[DFT-r2SCAN] perovskite-type Mn4C [#221], [001] axis strained uniaxially by +2.4%: magnetization M = 2.52 μ_B/atom
[HISS+SOC] Sc6CuTeSe [#190] (remark: doubtful: it includes the strain energy of another functional's geometry): ΔE relative to the P-6 configuration = 4.516 meV/atom
[r2SCAN+D3(BJ)] SbOI3 [#12]: computed band gap E_g = 0.00 eV
[r2SCAN+D3(BJ)] AgAuS2 (silver gold sulfide) [#12]: shortest Au nearest-neighbour distance = 2.374 Å, longest center-to-vertex distance in the Au coordination polyhedron = 2.374 Å
[PBEsol+SOC] W2MoAl7Co intermetallic [#8]: D(E) averaged from about 0.4 eV below to about 0.4 eV above E_F = 0.573 states/eV per atom
[vdW-DF3-opt2] TiMoTaC3 (titanium molybdenum tantalum carbide) [#156], at a pressure of 4 GPa: D(E) averaged from about 0.2 eV below to about 0.2 eV above E_F = 0.394 states/eV per atom
[GFN1-xTB (tight binding)] Sn6Ge5Si5 [#156], +2% equibiaxial strain in (0001): strain energy = 6.729 meV/atom, half-trace of the in-plane stress tensor (compression negative) = 2.037 GPa
[SCAN] CsCoBr3 (cesium cobalt bromide) [#221] (remark: not the ground state): magnetization M = 0.49 μ_B/atom